{"formula": "MgBe₂S₃", "sg": "Cc, No. 9", "xc": "DFT (r2SCAN)", "n for E ∥ (θ = 47° from z, φ = 180° from x)": 2.132, "index of refraction for b-polarized light": 2.133, "n for E ∥ (θ = 43° from z, φ = 0° from x)": 2.139}
{"formula": "Ba2P2TeO9", "sg": "P-1", "case": "Ba on Te's site, in the growth that favours it most", "xc": "r²SCAN with HSE06 band edges", "formation energy at the VBM for charge state -1 [eV]": 4.12, "formation energy at the VBM for charge state -2 [eV]": 6.11}
{"formula": "BaMg₂Pb₂", "sg": "P4/nmm, No. 129", "xc": "r²SCAN with spin–orbit coupling", "remark": "The undoped crystal's own electrons and holes change the coefficient by 10 μV/K or more up to 10²¹ per cm³ at 300 K, up to 10²¹ at 600 K and up to 10²¹ at 900 K, and the second set's often at heavier doping and lower temperature too. Those values, of which some even have their sign reversed, hang on the overlap, and on giving electrons and holes the same relaxation time. r2SCAN can close a real gap. HSE06 gives these bands no gap", "intrinsic a-axis thermopower at 300 K [uV/K]": -19}
{"formula": "Ce₃Ni₂Si₈", "sg": "Cmmm, No. 65", "xc": "DFT (r2SCAN)", "Ni-site V_zz [×10²¹ V/m²]": -1.05, "η_Q(Ni)": 0.15, "Ni quadrupolar coupling constant C_Q (absolute value) [MHz]": 4.10, "position of the highest-frequency peak in the nickel NQR spectrum [MHz]": 2.06}
{"formula": "Rh₂FeSi", "sg": "I4/mmm, No. 139", "xc": "r²SCAN with spin–orbit coupling", "m_orb(Rh) for M ∥ c [μ_B]": 0.025, "m_orb(Fe) for M ∥ c [μ_B]": 0.057, "Rh orbital moment for magnetization along the a axis [μ_B]": 0.022, "Fe orbital moment for magnetization along the a axis [μ_B]": 0.054}
{"formula": "CsCuS₆", "sg": "P1̄, No. 2", "case": "at the r2SCAN+rVV10 geometry", "xc": "G0W0 from r²SCAN, plus r²SCAN's shift by spin-orbit coupling", "calculated smallest direct band-gap energy E_g,dir [eV]": 2.36, "experimental value": "band gap = 2.2 eV"}
{"formula": "Ti₂TaMo₂", "sg": "R3̄m, No. 166", "xc": "DFT (r2SCAN)", "A^U": 0.29}
{"formula": "C", "sg": "Fd-3m", "case": "P on C's site next to P on C's site", "xc": "hybrid DFT (HSE06)", "binding energy of the complex (positive = bound) for P_C• + P_C• -> (P_C–P_C)•• [eV]": -2.71}